| formula | symmetry | functional | result |
|---|---|---|---|
| Ba2YTe3 | C2/m | HSE06 | calculated band gap 0.0 eV |
| monoclinic Sc₂AuSn | No. 11 | r²SCAN | C11 157 GPa; C12 56.8 GPa; C13 62.8 GPa; C22 160 GPa; C23 78.9 GPa; C33 97.5 GPa |
| keutschite (AgCu₂AsS₄) | - | r²SCAN | r2SCAN band gap without spin-orbit coupling 0.41 eV |
| TaOF3 | Cmcm | r2SCAN+rVV10 | C11 49.9 GPa; C12 6.9 GPa; C13 9.9 GPa; C22 265 GPa; C23 189 GPa; C33 275 GPa |